Calculated properties

Q: What does ωB97M-V//r2SCAN+rVV10 give for HBr adsorbed on the hydroxylated (0001) surface of α-Al2O3 carrying 5.1 terminal and 5.1 bridging OH per nm² (coverage 0.73 per nm², reacted: split into Br (on Al) and H (on O), 1 Br-H bond opened) (remark: not checked against measurements; other products may be lower)?
A: The reactive adsorption energy relative to the gas-phase molecule (negative = exothermic) is -1.18 eV.

Q: What does HSE06-D3//r2SCAN+rVV10 give for SiH2I2/wz-ZnO(10-10) (clean) (coverage 0.75 per nm², reacted: split into SiH2I (on O and Zn) and I (on Zn), 1 I-Si bond opened) (remark: not checked against measurements; other products may be lower)?
A: The reactive adsorption energy relative to the gas-phase molecule (negative = exothermic) is -3.57 eV.

Task: estimate the r2SCAN+rVV10 result for acetic acid adsorbed on GaN(10-10), with one NH2 on each top Ga and one H on each top N (coverage 1.01 per nm², reacted: split into C2H3O2 (unbound) and H (on N), 1 O-H bond opened) (remark: not checked against measurements; other products may be lower).
Answer: reactive adsorption energy relative to the gas-phase molecule (negative = exothermic) -1.27 eV

Q: What does rev-vdW-DF2//r2SCAN+rVV10 give for F2 on aminated monoclinic-phase HfO2(001), 3.8 μ₂-NH2 and 3.8 μ₂-OH per nm² (coverage 0.95 per nm², reacted: split into F (on N) and F (on Hf), 1 F-F bond opened) (remark: not checked against measurements; the surface is metastable, as it has a lower form; other products may be lower)?
A: The reactive adsorption energy relative to the gas-phase molecule (negative = exothermic) is -4.39 eV.

Task: estimate the ωB97M-V//r2SCAN+rVV10 result for MoO2Cl2 adsorbed on bare Si(111), with adatoms and rest atoms (2×2) (coverage 0.65 per nm², reacted: split into MoO2Cl (on Si) and Cl (on Si), 1 Mo-Cl bond opened) (remark: the same calculation in r2SCAN+rVV10 missed its lab check; other products may be lower).
Answer: reactive adsorption energy relative to the gas-phase molecule (negative = exothermic) -4.86 eV

Q: What does vdW-DF2 give for adsorbed WF6 on bare Nb(110) (coverage 0.81 per nm², reacted: split into WF4 (on Nb) and 2 × F (on Nb), 2 W-F bonds opened) (remark: the same calculation in r2SCAN+rVV10 missed its lab check; other products may be lower)?
A: The reactive adsorption energy relative to the gas-phase molecule (negative = exothermic) is -5.03 eV.

Task: estimate the rev-vdW-DF2//r2SCAN+rVV10 result for Cl2 adsorbed on bare bixbyite Y2O3(111) (coverage 0.52 per nm², reacted: split into Cl (on O) and Cl (on Y), 1 Cl-Cl bond opened) (remark: not checked against measurements; other products may be lower).
Answer: reactive adsorption energy relative to the gas-phase molecule (negative = exothermic) -2.52 eV

Task: estimate the HSE06-D3//r2SCAN+rVV10 result for CF2 adsorbed on AlN(10-10), with one F on each top Al and one H on each top N (coverage 1.08 per nm², reacted: CF3 (with F from the surface, on Al)) (remark: not checked against measurements; other products may be lower).
Answer: reactive adsorption energy relative to the gas-phase molecule (negative = exothermic) -0.52 eV

Q: What does r2SCAN+rVV10 give for Si2Cl6 adsorbed on bare Pt(111) (coverage 0.94 per nm², reacted: split into SiCl3 (on Pt), SiCl2 (on Pt) and Cl (on Pt), 1 Si-Si and 1 Si-Cl bonds opened) (remark: this method missed its lab check; other products may be lower)?
A: The reactive adsorption energy relative to the gas-phase molecule (negative = exothermic) is -4.19 eV.

Q: What does rev-vdW-DF2//r2SCAN+rVV10 give for atomic N adsorbed on α-quartz SiO2(10-10) with 7.6 vicinal silanols per nm² (coverage 0.76 per nm², reacted: NH (with H from the surface, on O)) (remark: the same calculation in r2SCAN+rVV10 missed its lab check; other products may be lower)?
A: The reactive adsorption energy relative to the gas-phase molecule (negative = exothermic) is -1.85 eV.

Task: estimate the vdW-DF2 result for adsorbed BCl3 on bare Ru(10-10) (coverage 1.09 per nm², reacted: split into BCl (on Ru) and 2 × Cl (on Ru), 2 B-Cl bonds opened) (remark: the same calculation in r2SCAN+rVV10 missed its lab check; other products may be lower).
Answer: reactive adsorption energy relative to the gas-phase molecule (negative = exothermic) -2.80 eV

Q: What does rev-vdW-DF2//r2SCAN+rVV10 give for SiH2(NHtBu)2 adsorbed on bare β-Si3N4(0001) (coverage 0.67 per nm², reacted: split into SiC8H19N2 (on N and Si), H (on Si) and 2 × H (on N), 1 Si-H and 2 N-H bonds opened) (remark: not checked against measurements; the surface is metastable, as it has a lower form; other products may be lower)?
A: The reactive adsorption energy relative to the gas-phase molecule (negative = exothermic) is -6.42 eV.